{"compound": "tetragonal strontium iridium nickel oxide (Sr2IrNiO6)", "space_group": "I4/m, #87", "method": "SevenNet-0 (machine-learned potential)", "volume [Å³/atom]": 12.6}
{"compound": "hexagonal Al-Cu compound AlCu", "space_group": "P6/mmm, #191", "system": "ε_[1-100] = -2.4%, uniaxial", "method": "EAM (force field)", "energy relative to the unstrained cell [meV/atom]": 2.759, "uniaxial stress, positive in tension [GPa]": -2.564}
{"compound": "cubic iron palladium phosphide (Fe3PdP)", "space_group": "Pm-3m, #221", "method": "SCAN", "density of states within about 0.2 eV of the Fermi level [states/eV per atom]": 1.109, "spin polarisation near the Fermi level [%]": -69.50, "largest spin moment on one atom [μB]": 2.821}
{"compound": "trigonal tungsten molybdenum nitride (WMoN2)", "space_group": "P3m1, #156", "method": "HISS+SOC", "computed band gap [eV]": 0.00}
{"compound": "tetragonal Ta-Rh compound TaRh", "space_group": "P4/mmm, #123", "method": "DFT (PBEsol)", "bulk modulus [GPa]": 262}
{"compound": "TaReS3Te", "space_group": "P3m1", "method": "HSE06+D3(BJ)", "magnetic moment [μB/atom]": 0.10}
{"compound": "Si2CGe", "space_group": "P63mc", "method": "DFT-LDA", "density of states within about 0.2 eV of the Fermi level [states/eV per atom]": 0.184}
{"compound": "rhombohedral RbCO3", "space_group": "R-3c, #167", "system": "-2.4% biaxial strain parallel to (11-20)", "method": "DFT (PBEsol)", "energy relative to the unstrained cell [meV/atom]": 1.560, "mean in-plane stress, positive in tension [GPa]": -0.547}